[PBEsol on HSE06 geometries] 2H-aluminium nitride, complex of Al-site Be and Al-site Zn (BeAl–ZnAl), charge +1, spin 3/2, about Cs symmetry, nucleus: N with 3 Al at 1.89 Å, with the most spin (remark: a lower, rearranged state exists; a state with opposed spins is lower; the ground state is unsure; not a gapped ground state in this method): ¹⁴N Fermi contact hyperfine constant = 5.63 MHz, nitrogen-14 anisotropic hyperfine parameter (A∥ − a)/2 = 9.77 MHz, ¹⁴N quadrupole coupling constant e²qQ/h = 4.72 MHz, atomic spin population (Voronoi partitioning) = 0.648 electrons